DFT results

Q: What does DFT-r2SCAN give for La$_2$CCl in R-3m, No. 166?
A: The ε′(633 nm) is 3.3 and the dielectric loss factor ε″ at 633 nm wavelength is 5.1.